Calculated properties

Compound, Case, Theory, Length of the defect's F-Si bond [Å]
zircon-type hafnium silicate, "F–Si defect pair (F(O)–Si(Hf)), charge state 0, C1 symmetry", PBEsol at r²SCAN's lattice, 1.633